First-principles data

At the r2SCAN+U shifted to the HSE06 gap level, tetragonal F10 K4 Ni3 in #139 shows a RI (long-wavelength limit) of 1.49, an electronic dielectric constant of 2.23, a n at 589 nm of 1.50, a Δn (long-wavelength limit) of 0.001, an optical birefringence at 589 nm of 0.002 and an Abbe value of 72.
At the r2SCAN+U+rVV10 shifted to the HSE06 gap level, K2VI5 in C2 shows a RI (long-wavelength limit) of 1.90, an electronic dielectric constant of 3.61, a n at 589 nm of 2.06, a Δn (long-wavelength limit) of 0.052, an optical birefringence at 589 nm of 0.099 and a direct absorption edge (α = 1 μm⁻¹) of 2.36 eV.
At the r2SCAN+rVV10 shifted to the HSE06 gap level, orthorhombic Ce1 Hg1 Rb1 Te3 in #63 shows a RI (long-wavelength limit) of 2.55, an electronic dielectric constant of 6.50, a n at 589 nm of 2.80, a Δn (long-wavelength limit) of 0.155, an optical birefringence at 589 nm of 0.212 and a direct absorption edge (α = 1 μm⁻¹) of 2.50 eV.
At the r2SCAN shifted to the HSE06 gap level, tetragonal Ag1 Cs2 F6 Sr1 in #139 shows a RI (long-wavelength limit) of 1.57, an electronic dielectric constant of 2.47, a n at 589 nm of 1.61, a Δn (long-wavelength limit) of 0.051, an optical birefringence at 589 nm of 0.060 and a direct absorption edge (α = 1 μm⁻¹) of 2.66 eV.